An ordered monolayer of the phosphonic acid C4H11O3P (R-PO(OH)2 → RPO3H* + H*, R = butyl, H* on a surface anion) on bare GaN(10-10) (2.43 molecules per nm², 2 per cell) was studied in optB88-vdW on rev-vdW-DF2 geometries (remark: not checked against measurements; protons moved, so the layer isn't quite the equation's product), where its reaction energy per molecule (from the uncoated surface and the gas, negative if favourable) equals -5.65 eV. Within BEEF-vdW on rev-vdW-DF2 geometries, an ordered monolayer of the thiol C6HF5S (R-SH → RS* + H*, R = pentafluorophenyl, H* on a surface anion) on bare AlN(10-10) surface (areal density 2.59 nm⁻², 2-molecule supercell) (remark: not checked against measurements) is found to have a reaction energy per molecule (from the uncoated surface and the gas, negative if favourable) of -3.25 eV. Within BEEF-vdW on rev-vdW-DF2 geometries, an ordered monolayer of the thiol C7H8S (R-SH → RS* + ½ H2, R = benzyl) on bare (111)-oriented rhodium surface (areal density 3.22 nm⁻², 1-molecule supercell) (remark: not checked against measurements) is found to have a reaction energy per molecule (from the uncoated surface and the gas, negative if favourable) of -1.85 eV and a work function of the uncoated surface of 5.37 eV.